OH-terminated amorphous SiO2 (4.1 OH nm⁻²), reaction O-H* + Hf(NEtMe)4 → O-Hf(NEtMe)3* + HNEtMe (Hf(NEtMe)4 = tetrakis(ethylmethylamido)hafnium) at a full inhibitor layer of acetic acid (bound by AcOH + OH* → C2H3O2* + H2O; 3.4 per nm²), less one molecule per cell,, in-plane cell area 1.45 nm² / HSE06-D3(BJ)//r2SCAN+rVV10 (remark: not checked against measurements; one patch of a glass that a learned potential made; the slab has a lower form) / reaction energy to the adsorbed products, relative to the separated reactants -2.05 eV
amorphous InGaZnO4 (cooled at 3 K/ps), Ga atom (bonded to 5 O; to 4 O without the defect; 3.51 Å from the defect) at interstitial H (charge -1; as a hydroxyl; nearest metals Zn at 2.3 Å, Zn at 2.6 Å, Zn at 2.6 Å, In at 2.7 Å and Zn at 2.9 Å) / HSE06 on r2SCAN geometries (remark: such values missed their lab check; a learned potential made the glass; metals trap two of the electrons, and in HSE06 such forms are almost never as stable as charge +1; includes a lasting rearrangement of the glass) / nuclear quadrupole coupling constant C_Q of ⁷¹Ga -9.0 MHz